First-principles data

hydroxylated α-cristobalite SiO2(101) (single silanols, 4.9 OH/nm²), band of the bend of OH bonded to Si (mixed with the Si-O stretch of OH bonded to Si; motion of the slab's own bonds; the higher in wavenumber of 2 such; one mode per cell) at the reacting site before the step O-MoOCl3* + NH3 → O-MoOCl2(NH2)* + HCl (earlier: MoOCl4 binds at O-H and loses Cl as HCl), 1.6 nm² cell
functional: rev-vdW-DF2
remark: such values missed their lab check in r2SCAN+rVV10
harmonic vibrational frequency: 933 1/cm

IrCl3 adsorbate on the Si-terminated (011) surface of IrSi (axis setting b < a < c) precovered with 12.7 H atoms per nm², 1.57 nm² cell
functional: optB88-vdW//rev-vdW-DF2
remark: the same calculation in rev-vdW-DF2 missed its lab check on clean surfaces; it may split as it lands
ΔE_ads (negative for stable adsorption): -3.93 eV

hexagonal GaN, Cd_Ga–Cd_Ga pair, charge -1, spin 1/2, about Cs symmetry, nucleus: Cd with 4 N at 2.15 to 2.19 Å, part of the defect, 2.19 Å from the atom with the most spin, the lower in isotropic coupling's size of 2 such
functional: PBEsol on HSE06 geometries
remark: the isotropic part lacks core polarization
A_iso(¹¹¹Cd): 137 MHz
¹¹¹Cd dipolar hyperfine constant A_dip (A∥ = A_iso + 2A_dip): -15.8 MHz

H_i near the Al2O3/Al0.25Ga0.75N(0001) interface, 2.4 Å into the Al0.25Ga0.75N from interface 2, the N face, (000-1), of Al0.25Ga0.75N against Al2O3, bonded to 1 N at charge +1, bonded to 2 Al + 1 Ga at charge -1, Fermi level at the VBM of Al0.25Ga0.75N, against H2 molecules
functional: HISS
remark: one site in one model; not checked against measurements
E^f (q = +1): -2.21 eV
E^f (q = 0): 3.06 eV
E^f (q = -1): 5.34 eV

aminated (001)-oriented monoclinic HfO2 with surface densities of 3.8 nm⁻² for bridging NH2 and 3.8 nm⁻² for bridging OH, C atom (in C4F5; bonded to 2 F and C; C-F 1.32 Å, C-C 1.33 Å) of reacted hexafluorobutadiene (split into C4F5 (on O) and F (on Hf)), coverage 0.95 per nm²
functional: r2SCAN on r2SCAN+rVV10 geometries
remark: the surface is metastable, as it has a lower form; other products may be lower; less sure, as electrons probably drifted into a level that the hole pulls down
Bader atomic charge q(C) in the core-hole final state, hole charge counted: 0.25 e
ΔN_Bader of the adsorbate (core-hole state minus ground state, overestimates charge transfer): 0.17

ZnO [P63mc], wurtzite structure, in biaxial tension in (11-20), equal strains in the plane, free along its normal
functional: r²SCAN
ΔV/V0 at 15% biaxial strain: 22.7 %
ΔV/V0 at 16% biaxial strain: 24.3 %

beta-Ga2O3, C_O–Ga_i pair, in its lowest form at each charge
functional: r²SCAN
remark: not checked against measurements
ΔV_rel (q = +1, EF = EV): 21.3 Å^3
Ω_rel for q = +1 with EF at the conduction-band minimum: 28.5 Å^3
biaxial strain coefficient of the formation energy ((001) plane, tensile strain positive) in charge state +1, Fermi energy at the valence-band maximum: -294 meV/%
strain derivative of the defect formation energy under uniaxial tension along [100], charge state +1, Fermi level at the VBM: -136 meV/%

4H-SiC, Cl_C–Ga_Si pair, 4H polytype, charge -1, C1 but nearly Cs symmetry
functional: RPBE at r2SCAN's lattice
d_min(Cl–Si) at the defect: 2.188 Å